Computed values

Task: estimate the HSE06 ΔSCF on r2SCAN geometries result for a Ga atom (with a share of the trapped electrons; neighbours O at 1.84, 1.90 and 1.91 Å; nearest metal Ga at 2.47 Å; 1.73 Å from the defect) at an O vacancy (charge 0; the missing O was bonded to 3 Ga; nearest metals Ga at 1.4 Å, Ga at 1.7 Å, Ga at 2.1 Å, Ga at 3.1 Å and Ga at 3.6 Å) in amorphous indium gallium oxide with an atomic In:Ga ratio of 1:5 (remark: not checked against measurements; a learned potential made the glass).
Answer: Ga 2p core-level binding energy shift relative to the Ga average in the defect-free film -0.48 eV

Q: What does r2SCAN ΔSCF give for a Ga atom (neighbours O at 1.82, 1.83, 1.90 and 1.92 Å; nearest metal Zn at 2.81 Å) in amorphous gallium zinc oxide with an atomic Ga:Zn ratio of 1:5 (defect-free, quenched sample 5) (remark: not checked against measurements; a learned potential made the glass)?
A: The Ga 2p core-level binding energy shift relative to the Ga average in the defect-free film is 0.16 eV.